{"formula": "Co2GaSc6", "sg": "Immm, #71", "xc": "r2SCAN", "volume [Å³/atom]": 19.4}
{"formula": "Al2N4SiZn", "sg": "Pnma, #62", "xc": "r2SCAN", "volume [Å³/atom]": 10.5}
{"formula": "GaNaOS", "sg": "Cmcm, #63", "xc": "r2SCAN+rVV10", "volume [Å³/atom]": 16.4}
{"formula": "Ga2NV3", "sg": "P4132, #213", "xc": "r2SCAN", "volume [Å³/atom]": 11.8}